Compound, Space group, Method, Remark, Result
a-Nb2Zr2O9 deposited on 4H-SiC, -, r2SCAN with hybrid band edges, a learned potential made the glass; this method failed a lab check: barrier for electrons, barrier height for electrons going from the semiconductor to the insulator -0.123 eV
Ba4Bi2O, I4mm, r2SCAN+rVV10, -, density 6.28 g/cm3; signed distance to the hull of all other phases (positive above) -60 meV atom⁻¹; E_coh 4.12 eV atom⁻¹
junction between BaSnO3 and KNbO3 on SrZrO3(001), -, a dielectric-dependent hybrid + SOC, -, barrier height for holes going from the first layer to the second layer -0.642 eV; calculated band gap of the first layer 3.14 eV; calculated band gap of the second layer 2.67 eV
orthorhombic ScSi (001) contact on orthorhombic Ta3N5 (001), -, r2SCAN+rVV10 with HSE06 band edges, this method failed a lab check: a barrier's change between two metals on one substrate, Schottky barrier Φn 0.552 eV; Schottky barrier Φp 1.68 eV
trigonal IrGe4 (0001) on top of hexagonal MoS2 (0001), -, r2SCAN+rVV10, this method failed a lab check: work of separation, ideal work of separation (W_sep) 0.697 J/m2
Pm-3m ZrRu(100) on Cmce Bi2TeO6(010), -, r2SCAN+rVV10, this method failed a lab check: work of separation, ideal work of separation (W_sep) 4.68 J/m2
"F-43m BeS(110) on Fm-3m KBr(110), fit 3", -, r2SCAN+rVV10, -, ideal work of separation (W_sep) 0.504 J/m2; closest atomic contact across the interface 2.31 Å; potential step due to the interface dipole 1.73 eV
Pm-3m LaMg(100) on I-4 Ni3P(110), -, r2SCAN+rVV10, -, ideal work of separation (W_sep) 2.80 J/m2; closest atomic contact across the interface 2.58 Å; junction contact potential -2.36 eV
orthorhombic Sr3P4 (100) on top of cubic Bi4Si3O12 (110), -, r2SCAN+rVV10, -, ideal work of separation (W_sep) 1.36 J/m2; closest atomic contact across the interface 2.36 Å; potential step due to the interface dipole 0.517 eV
"orthorhombic ScSi (111) on top of fluorite CaF2 (110), fit 4", -, r2SCAN+rVV10, -, closest atomic contact across the interface 2.06 Å; potential step due to the interface dipole 2.20 eV
junction between Mg0.5625Cd0.4375S and Zn0.5625Mg0.4375S0.5625Se0.4375 on GaAs(001), -, HSE06 + SOC, -, barrier height for electrons going from the first layer to the second layer 0.400 eV; barrier height for holes going from the first layer to the second layer -0.483 eV; calculated band gap of the first layer 3.26 eV; calculated band gap of the second layer 3.17 eV
α-V2C (110) on top of cubic C (110), -, r2SCAN+rVV10, this method failed a lab check: work of separation, ideal work of separation (W_sep) 6.31 J/m2